Computed values

| formula | case | method | remark | shortest C-Ru distance (adsorbate C, surface Ru) [Å] | shortest O-Ru distance (adsorbate O, surface Ru) [Å] | internal C-H bond length of the adsorbate [Å] | internal C-O bond length of the adsorbate [Å] |
|---|---|---|---|---|---|---|---|
| HCO* on PhEt-covered Ru(0001) (1.3 PhEt nm⁻²) | 1.59 nm² cell, PhEt: ethylbenzene | rev-vdW-DF2 | an adsorbed state may be short-lived | 1.97 | 2.15 | 1.11 | 1.28 |